Task: estimate the DFT-r2SCAN result for the Y_Ca defect in CaC2N2S2 [C2/c] (Y doping level: 25%).
Answer: lattice constant a 9.757 Å, lattice constant b 6.359 Å, lattice constant c 7.673 Å, mean distance from the doped site to its 4 nearest neighbours 2.409 Å and change in volume per atom -1.813 %

Task: estimate the DFT-r2SCAN result for the Fe_Co defect in Ti4Co [I4/m] (on 1 of 5 sublattice sites).
Answer: lattice constant a 7.093 Å, lattice constant c 3.042 Å, mean distance from the doped site to its 8 nearest neighbours 2.553 Å and change in volume per atom 0.063 %

Task: estimate the DFT-r2SCAN result for Al8PAs5Sb2 [Cm].
Answer: lattice constant a 26.81 Å, lattice constant b 4.083 Å and lattice constant c 7.079 Å

Q: What does DFT-r2SCAN give for the La_Y defect in YFeC [P4_2/mmc] (on 1 of 8 sublattice sites)?
A: The lattice constant a is 3.691 Å, the lattice constant c is 7.072 Å, the mean distance from the doped site to its 4 nearest neighbours is 2.622 Å and the change in volume per atom is 2.149 %.

Q: What does DFT-r2SCAN give for the Si_Se defect (site 1 of 3) in Ag3PSe4 [Pmn2_1] (Si doping level: 6.25%)?
A: The lattice constant a is 7.817 Å, the lattice constant b is 7.365 Å, the lattice constant c is 6.735 Å, the mean distance from the doped site to its nearest neighbour is 2.320 Å and the change in volume per atom is -0.607 %.

Q: What does DFT-r2SCAN give for Y3Pd2Si3 [P2_1/m]?
A: The lattice constant a is 4.255 Å, the lattice constant b is 14.19 Å and the lattice constant c is 5.623 Å.

Q: What does DFT-r2SCAN give for Ti3MoC4 [I4/mmm]?
A: The lattice constant a is 4.317 Å, the lattice constant c is 8.676 Å, the density is 5.906 g/cm³, the mean distance to the nearest neighbour is 2.152 Å and the shortest distance between two atoms is 2.141 Å.

Task: estimate the DFT-r2SCAN result for the Bi_Zr defect (8-fold site) in D88 Zr5Si3 (on 1 of 20 sublattice sites).
Answer: lattice constant a 8.032 Å, lattice constant c 5.592 Å, mean distance from the doped site to its 8 nearest neighbours 2.923 Å and change in volume per atom 1.280 %

Task: estimate the DFT-r2SCAN result for Sc4IrNi2 [R-3m].
Answer: lattice constant a 4.456 Å and lattice constant c 21.76 Å

Q: What does r2SCAN+D3(BJ) give for InGaSe2 [P3m1]?
A: The lattice constant a is 3.881 Å and the lattice constant c is 16.51 Å.

Task: estimate the DFT-r2SCAN result for SrCa2Al [P4/mmm].
Answer: lattice constant a 3.834 Å, lattice constant c 10.06 Å, density 2.187 g/cm³, mean distance to the nearest neighbour 3.404 Å and shortest distance between two atoms 3.260 Å

Task: estimate the DFT-r2SCAN result for the Fe_Cr defect in CrPt7 [Fm-3m] (on 1 of 4 sublattice sites).
Answer: lattice constant a 7.849 Å, mean distance from the doped site to its 12 nearest neighbours 2.754 Å and change in volume per atom -0.057 %

Task: estimate the DFT-r2SCAN result for Cu3AsTe4 [Pmn2_1].
Answer: lattice constant a 8.421 Å, lattice constant b 7.234 Å, lattice constant c 6.947 Å, density 6.089 g/cm³, mean distance to the nearest neighbour 2.555 Å and shortest distance between two atoms 2.530 Å

Task: estimate the DFT-PBEsol result for CoAu5In2 [Pm].
Answer: lattice constant a 4.949 Å, lattice constant b 4.627 Å, lattice constant c 5.962 Å, density 15.49 g/cm³, mean distance to the nearest neighbour 2.812 Å and mean distance from In to its 12 nearest neighbours 2.894 Å

Task: estimate the DFT-r2SCAN result for the Cd_Ge defect in chalcopyrite ZnGeP2 [I-42d] (Cd doping level: 12.5%).
Answer: lattice constant a 5.435 Å, lattice constant c 10.91 Å, mean distance from the doped site to its 4 nearest neighbours 2.515 Å and change in volume per atom 1.279 %

Q: What does DFT-r2SCAN give for Sn substituting for Si (next to 6 Ni and 2 Si) in PtNi3Si4 [P21/m] (1 in 16)?
A: The lattice constant a is 5.271 Å, the lattice constant b is 3.432 Å, the lattice constant c is 11.51 Å, the mean distance from the doped site to its 8 nearest neighbours is 2.600 Å and the change in volume per atom is 2.344 %.